Cd3PbS3Se [P3m1], on the lattice of Cd3HgS3Se; DFT-PBEsol; nearest-neighbor distance averaged over all atoms 2.515 Å; average nearest-neighbor distance at the 4-coordinate Pb site 2.763 Å
Sr2MnWO6 [Fm-3m], lattice parameters set to Sr2CuWO6 values; DFT (r2SCAN); nearest-neighbor distance averaged over all atoms 2.102 Å; average nearest-neighbor distance at the 6-coordinate Mn site 2.057 Å
Sc2Te3, sheet; DFT-PBEsol; nearest-neighbor distance averaged over all atoms 2.853 Å; thickness excluding van der Waals radii 6.850 Å; cell parameter a 4.075 Å; average nearest-neighbor distance at the 6-coordinate Sc site 2.913 Å
PbSiP2 [R3m], lattice parameters set to PbSiAs2 values; rVV10; nearest-neighbor distance averaged over all atoms 2.411 Å; average distance from the P site to its first coordination shell 2.407 Å
awaruite (Ni3Fe), lattice parameters set to Ni3Al values; DFT-PBEsol; nearest-neighbor distance averaged over all atoms 2.488 Å; average nearest-neighbor distance at the 12-coordinate Fe site 2.488 Å
Li4Ti2PbSiO10 [P-4m2], on the lattice of Li4Ti2SiGeO10; DFT-PBEsol; nearest-neighbor distance averaged over all atoms 1.803 Å; average nearest-neighbor distance at the 4-coordinate Pb site 2.021 Å
zircon-type ScPO4 [I41/amd], ε_biax = +1% in the (001) plane, all other strains zero; DFT-PBEsol; nearest-neighbor distance averaged over all atoms 1.654 Å; shortest P nearest-neighbour distance 1.549 Å; distance from phosphorus to the furthest atom in its first coordination sphere 1.549 Å
Fe2Pt2PdNi3 [Pmm2], -4.5% axial strain along [001] at fixed cross-section; DFT-PBEsol; nearest-neighbor distance averaged over all atoms 2.508 Å; shortest Ni nearest-neighbour distance 2.483 Å; distance from nickel to the furthest atom in its first coordination sphere 2.624 Å
In2GaP3 [Cm], lattice parameters set to In2GaAs3 values; DFT-PBEsol; nearest-neighbor distance averaged over all atoms 2.528 Å; average nearest-neighbor distance at the 4-coordinate P site 2.578 Å
HfZr2TaSe8 [P2/m], -3.6% axial strain along [001] at fixed cross-section; PBE+D3(BJ); nearest-neighbor distance averaged over all atoms 2.640 Å; shortest Se nearest-neighbour distance 2.605 Å; distance from selenium to the furthest atom in its first coordination sphere 2.670 Å
V4O [Pm-3m], lattice parameters set to V4N values; DFT-PBE; nearest-neighbor distance averaged over all atoms 2.132 Å; average nearest-neighbor distance at the 6-coordinate O site 1.969 Å
Co2TiAg [Pmm2], lattice parameters set to Co2NiAg values; DFT-PBEsol; nearest-neighbor distance averaged over all atoms 2.531 Å; average nearest-neighbor distance at the 12-coordinate Ti site 2.565 Å
GaAlP2 [Cm], ε_biax = +3% in the (010) plane, all other strains zero; DFT-PBE; nearest-neighbor distance averaged over all atoms 2.417 Å; shortest Ga nearest-neighbour distance 2.420 Å; distance from gallium to the furthest atom in its first coordination sphere 2.461 Å
InGaPSb [R3m], +2.25% shear strain between [0001] and [1-100]; DFT-PBE; nearest-neighbor distance averaged over all atoms 2.592 Å; shortest P nearest-neighbour distance 2.554 Å; distance from phosphorus to the furthest atom in its first coordination sphere 2.569 Å
K2HCl [P4/mbm], lattice parameters set to Tl2HCl values; DFT-PBE; nearest-neighbor distance averaged over all atoms 2.885 Å; average nearest-neighbor distance at the 2-coordinate K site 2.754 Å
HgAl5 [P-6m2], lattice parameters set to HgGa5 values; DFT (r2SCAN); nearest-neighbor distance averaged over all atoms 2.889 Å; average nearest-neighbor distance at the 12-coordinate Al site 2.985 Å
CdZn4S5 [I-4m2], lattice parameters set to CdZn4Se5 values; DFT-PBE; nearest-neighbor distance averaged over all atoms 2.507 Å; average nearest-neighbor distance at the 4-coordinate S site 2.526 Å
TaSTe [R3m], on the lattice of ReSTe; r2SCAN+D3(BJ); nearest-neighbor distance averaged over all atoms 2.547 Å; average nearest-neighbor distance at the 3-coordinate Ta site 2.421 Å
InBAsSb [Pmm2], ε_biax = +1% in the (001) plane, all other strains zero; DFT-PBEsol; nearest-neighbor distance averaged over all atoms 2.294 Å; shortest B nearest-neighbour distance 2.079 Å; distance from boron to the furthest atom in its first coordination sphere 2.079 Å
SnPtSe4, ultrathin sheet; DFT-PBEsol; nearest-neighbor distance averaged over all atoms 2.539 Å; thickness excluding van der Waals radii 3.001 Å; cell parameter a 3.757 Å; b-axis lattice constant 6.491 Å; average nearest-neighbor distance at the 6-coordinate Sn site 2.698 Å
shandite-type Ni3Tl2S2, ε_biax = +3% in the (10-10) plane, all other strains zero; DFT-PBEsol; nearest-neighbor distance averaged over all atoms 2.334 Å; shortest Tl nearest-neighbour distance 2.730 Å; distance from thallium to the furthest atom in its first coordination sphere 2.845 Å
Ru2Co2Cu3Al7 [P4mm], ε_biax = +2.4% in the (001) plane, all other strains zero; DFT-PBE; nearest-neighbor distance averaged over all atoms 2.577 Å; shortest Ru nearest-neighbour distance 2.544 Å; distance from ruthenium to the furthest atom in its first coordination sphere 3.039 Å
ZrAl2Sn [Pmm2]; DFT-PBE (remark: doubtful: the differences between the cells may be largely numerical noise or rounding); nearest-neighbor distance averaged over all atoms 2.971 Å; shortest Al nearest-neighbour distance 2.955 Å
LiAg3O2 [Ibam], ε_biax = +2.25% in the (001) plane, all other strains zero; DFT-PBEsol; nearest-neighbor distance averaged over all atoms 2.087 Å; shortest Ag nearest-neighbour distance 2.115 Å; distance from silver to the furthest atom in its first coordination sphere 2.127 Å
Cs2LiAsBr6 [P4/mmm], on the lattice of Cs2LiSbBr6; DFT-PBEsol; nearest-neighbor distance averaged over all atoms 2.880 Å; average nearest-neighbor distance at the 6-coordinate As site 2.700 Å
LuCoTeSe [P3m1], lattice parameters set to ScCoTeSe values; DFT (LDA); nearest-neighbor distance averaged over all atoms 2.513 Å; average nearest-neighbor distance at the 7-coordinate Lu site 2.815 Å
TlAlZr2O6 [Amm2], lattice parameters set to TlGaZr2O6 values; DFT-PBEsol; nearest-neighbor distance averaged over all atoms 2.002 Å; average nearest-neighbor distance at the 5-coordinate Al site 1.926 Å
ZrPt2NiGe4 [Pm], +2% axial strain along [010] at fixed cross-section; DFT-PBEsol; nearest-neighbor distance averaged over all atoms 2.486 Å; shortest Pt nearest-neighbour distance 2.521 Å; distance from platinum to the furthest atom in its first coordination sphere 3.101 Å
sulvanite-type Cu3TaS4 [P-43m], on the lattice of Cu3TaSe4; DFT-PBEsol; nearest-neighbor distance averaged over all atoms 2.335 Å; average nearest-neighbor distance at the 4-coordinate S site 2.366 Å
Bi2OTe2 [P4/nmm], on the lattice of Bi2OSe2; PBE+D3(BJ); nearest-neighbor distance averaged over all atoms 2.627 Å; average distance from the Te site to its first coordination shell 2.884 Å
MgLaScO4 [I4mm], on the lattice of MgLaLuO4; DFT (r2SCAN); nearest-neighbor distance averaged over all atoms 1.990 Å; average nearest-neighbor distance at the 5-coordinate Sc site 2.332 Å
spinel FeCr2O4, +2% axial strain along [110] at fixed cross-section; DFT-PBEsol; nearest-neighbor distance averaged over all atoms 1.970 Å; shortest O nearest-neighbour distance 1.960 Å; distance from oxygen to the furthest atom in its first coordination sphere 1.998 Å